Al2Si2SO5 (Cm) was studied in LDA (remark: doubtful), where its hole effective mass (harmonic mean over directions) equals 1.998 m_0.